With MACE-MPA-0 (machine-learned potential), we obtain for CoNiCu [P3m1] (uniaxially strained by -0.8% along [11-20]) an energy relative to the unstrained cell of 0.502 meV/atom and a uniaxial stress, positive in tension of -1.820 GPa.